DFT results

[r²SCAN+rVV10] rock salt lead(II) telluride (#225): Hill shear modulus = 27.48 GPa, isotropic Young's modulus in the Voigt–Reuss–Hill (VRH) scheme = 68.44 GPa, Poisson's ratio (Hill) = 0.245 [experimental value: shear modulus 22.6 GPa, Young's modulus 58 GPa, Poisson's ratio 0.28 (300 K, ultrasonic pulse-echo)]